PBEsol predicts that Mg4VPAs6 (space group Cm) has a Hill-averaged shear modulus G_H of 10.81 GPa, a Young's modulus E in the Hill approximation of 30.38 GPa, a highest Gamma-point phonon wavenumber of the calculated cell of 384.7 1/cm, an enthalpy of mixing ΔH_mix from the Cmc21 end members Mg₂PAs₃ and Mg₂VAs₃ of 2.383 meV/atom, a Poisson's ratio (Hill) of 0.406 and a longitudinal sound speed in the polycrystalline material of 4.377 km s⁻¹.

PBEsol gives GaAlSb2 (space group C2/m) a Hill-averaged shear modulus G_H of 27.84 GPa, a Young's modulus E in the Hill approximation of 70.53 GPa, a Poisson's ratio (Hill) of 0.267, a Vickers hardness predicted by an empirical model of 4.204 GPa, a longitudinal sound speed in the polycrystalline material of 4.255 km s⁻¹ and a polycrystalline shear wave velocity of 2.400 km s⁻¹. When Al0.5Ga0.5Sb (alloy, F-43m) is measured, the Knoop hardness is 3.29 GPa (polycrystal).

r²SCAN predicts that Al2 Co3 Cu1 (space group No. 99) (remark: doubtful) has a Hill-averaged shear modulus G_H of 73.96 GPa, a Young's modulus E in the Hill approximation of 186.8 GPa, a single-crystal elastic constant C11 of 170.1 GPa, a single-crystal elastic constant C12 of 78.53 GPa, a single-crystal elastic constant C13 of 139.0 GPa and a single-crystal elastic constant C33 of 220.9 GPa.

PET-OMAD-S (machine-learned potential) gives La4O (space group Pm-3m) a Hill-averaged shear modulus G_H of 20.77 GPa, a Young's modulus E in the Hill approximation of 56.42 GPa, a single-crystal elastic constant C11 of 112.3 GPa, a single-crystal elastic constant C12 of 43.24 GPa, a single-crystal elastic constant C44 of 14.59 GPa and a Poisson's ratio (Hill) of 0.358.

PBEsol gives La2 Na1 O2 S4 Ta1 (space group No. 1) a Hill-averaged shear modulus G_H of 19.87 GPa, a Young's modulus E in the Hill approximation of 52.15 GPa, a highest Gamma-point phonon wavenumber of the calculated cell of 632.0 1/cm, a Poisson's ratio (Hill) of 0.312, a longitudinal sound speed in the polycrystalline material of 3.772 km s⁻¹ and a polycrystalline shear wave velocity of 1.972 km s⁻¹.

LDA predicts that Al1 Bi1 Ga1 P1 (space group No. 25) has a Hill-averaged shear modulus G_H of 31.70 GPa, a Young's modulus E in the Hill approximation of 81.44 GPa, a Poisson's ratio (Hill) of 0.285, a longitudinal sound speed in the polycrystalline material of 4.333 km s⁻¹, a polycrystalline shear wave velocity of 2.377 km s⁻¹ and a Debye temperature from elastic constants of 270.1 K.

HSE06 predicts that Ag2 As1 N4 P1 (space group No. 82) has a Hill-averaged shear modulus G_H of 72.13 GPa, a Young's modulus E in the Hill approximation of 189.5 GPa, a highest Gamma-point phonon wavenumber of the calculated cell of 1016 1/cm, an enthalpy of mixing ΔH_mix from the I4̄2d end members AgPN₂ and AgAsN₂ of 3.780 meV/atom, a Poisson's ratio (Hill) of 0.314 and a longitudinal sound speed in the polycrystalline material of 6.333 km s⁻¹.

PET-OMat-S (machine-learned potential) predicts that Ba1 Cu4 Mg4 Sr1 (space group No. 65) has a Hill-averaged shear modulus G_H of 16.78 GPa, a Young's modulus E in the Hill approximation of 43.94 GPa, a highest Gamma-point phonon wavenumber of the calculated cell of 242.1 1/cm, an enthalpy of mixing ΔH_mix from the I4/mmm end members BaMg₂Cu₂ and SrMg₂Cu₂ of 2.008 meV/atom, a Poisson's ratio (Hill) of 0.309 and a longitudinal sound speed in the polycrystalline material of 3.828 km s⁻¹.